DFT results

* YAl3N4 (space group Cm), Ag_Al defect, ordered alloy, Wyckoff position 2a, coordinated by 4 N at an average distance of 1.96 Å: r2SCAN closest silver–nitrogen distance, charge state +4 2.13 Å, off-center displacement of Ag (charge state +4) 0.70 Å, closest silver–nitrogen distance, charge state +3 2.20 Å, off-center displacement of Ag (charge state +3) 0.87 Å, closest silver–nitrogen distance, charge state 0 2.27 Å, off-center displacement of Ag (charge state 0) 0.14 Å